Simulation summary

formula  symmetry  case  method  remark  result
MgS2  Pa-3  temperature: 600, bands: hse06, doping: 21  Boltzmann transport at a constant relaxation time (r2SCAN's bands fitted to HSE06's, with spin-orbit coupling)  -  n-type Seebeck coefficient S (CRTA, n = 10²¹ cm⁻³, T = 600 K) -154 μV/K; conductivity effective mass m*c at 600 K for an electron concentration of 10²¹ cm⁻³ 0.95 m_0; complexity factor Nv*K* for n-type doping of 10²¹ carriers/cm³ at 600 K 6.1; (S²σ)_max for electron doping (CRTA, τ = 10 fs, T = 600 K) 70.8 μW/(cm K²); maximum n-type power factor along the best axis at 600 K (τ = 10 fs) 70.8 μW/(cm K²); n-type PF_best/PF_worst at 600 K and the optimal doping for the best axis 1.0
behoite (beryllium hydroxide)  -  -  r2SCAN  -  net spin moment 0.00 μB/atom
cubic thulium dihydride  -  -  r2SCAN  4f levels left out  calculated band-gap energy 0.00 eV
rhombohedral BaIn2P2  R-3m  -  G₀W₀@r2SCAN (with r2SCAN's spin-orbit coupling added)  -  calculated min. direct gap (G0W0, incl. SOC) 0.76 eV; calculated G0W0+SOC direct–fundamental gap difference 0.00 eV